r²SCAN+U run on Li3Ni2OsO6 (space group C2/m) finished: bulk modulus = 124 GPa
r²SCAN+U+rVV10 shifted to the HSE06 gap run on V6O5F19 (space group P1) finished: refractive index at long wavelengths = 1.84, electronic permittivity = 3.40, refractive index at 589 nm = 1.89, birefringence at long wavelengths = 0.084, birefringence at 589 nm = 0.093, Abbe number = 27
r²SCAN+rVV10 run on Sr3Mg2Sb4 (space group C2/m) finished: colour CIELAB (L*) = 66, colour CIELAB (a*) = -1, colour CIELAB (b*) = -5, colour CIELAB (C*) = 5
DFT (r2SCAN) run on Pd₄Cu₂Ga (space group P1) finished: resistivity times mean free path along worst axis = 15.7 ×10⁻¹⁶ Ω m²